Simulation summary

[r²SCAN] substitutional W on Si sites at the (114)[1-10] symmetric tilt grain boundary of C11b-WSi2, substituting on the most compressed Si site, one antisite atom per 0.82 nm² (remark: not checked against measurements): segregation energy relative to a substitutional site in bulk WSi2 (negative = favorable segregation) = -1.77 eV